DFT results

- CsGdO2 in P63/mmc, temperature: 300: Boltzmann equation in PET-OMat, on a structure that the potential relaxed and DFT didn't κC/(κP + κC) at 300 K (phonon BTE, ML potential) 4.96 %, 4-phonon scattering normalised by total scattering for heat-transporting modes at 300 K (phonon Boltzmann equation, MLFF) 11.3 %, Λ50 at 300 K (phonon BTE, MLIP) 15.6 nm, phonon thermal conductivity along a at 300 K from the BTE with MLIP force constants 4.63 W m⁻¹ K⁻¹, lattice thermal conductivity along the b axis at 300 K from the Boltzmann transport equation with a machine-learning potential 4.63 W m⁻¹ K⁻¹, lattice thermal conductivity along [001] at 300 K obtained by solving the BTE with MLIP force constants 2.62 W m⁻¹ K⁻¹
- ordered Ge0.5Si0.5As in P2/m: r2SCAN, without spin-orbit coupling, over all directions electron effective mass m* 0.65 mₑ
- Li5NbO5 in C2/m: HSE06 a-axis lattice thermal conductivity at 300 K (BTE, HSE06) 2.31 W m⁻¹ K⁻¹, lattice thermal conductivity along the b axis at 300 K from the Boltzmann transport equation with HSE06 5.36 W m⁻¹ K⁻¹, κL along c at 300 K (HSE06, phonon BTE) 2.52 W m⁻¹ K⁻¹, phonon MFP at 50% of cumulative κL at 300 K from the HSE06 Boltzmann transport equation 5.7 nm, average isotopically pure lattice thermal conductivity at 300 K (BTE, HSE06) 3.43 W m⁻¹ K⁻¹, proportion of heat-carrying phonon scattering due to 4-phonon interactions at 300 K (Peierls-Boltzmann equation, HSE06 hybrid functional) 19.3 %
- Cu2BeO2 in I4/mmm: r2SCAN+U total magnetic moment per atom 0.00 μB/atom
- Ca2Pt3In in R-3m: PBEsol total magnetic moment per atom 0.00 μB/atom
- Na2CaTe in I4/mmm: r2SCAN+rVV10 E_form -0.89 eV per atom
- ordered Ta1.5Nb1.5Ga in R32: r²SCAN E_form -0.18 eV per atom
- NiCo2Te4 in Fd-3m, spin-orbit: if heavy: the Boltzmann equation for a metal (on r2SCAN's electron-phonon coupling, with PBEsol's spin-orbit correction) intrinsic (phonon-limited) resistivity ρe-ph at T = 300 K (r²SCAN plus SOC correction, if any) 45.96 uOhm cm, lowest principal value of ρe-ph at 300 K from r2SCAN with any correction for spin-orbit interaction 45.96 uOhm cm, resistivity anisotropy ρ_max/ρ_min (r2SCAN, with any spin-orbit correction) 1.00, electron MFP at 300 K (r²SCAN, incl. SOC correction if any) 15.5 nm, Drude relaxation time at 300 K 21.2 fs, 300 K resistivity of 8-nm-wide square nanowires from r2SCAN, corrected for spin-orbit interaction where applicable 88.6 uOhm cm
- RhIr2Sn3 in Pnma: r²SCAN total magnetic moment per atom 0.00 μB/atom
- Lu3S4 in Cmmm, (100)-oriented surface: r²SCAN E_vac − EF 3.54 eV
- Mg3BiN in P63/mmc: r2SCAN+rVV10 (remark: the magnetic order is undecided) total magnetic moment per atom 0.01 μB/atom
- BaTi6O13 in P-1, (100) surface: r²SCAN surface energy σ 0.75 J/m²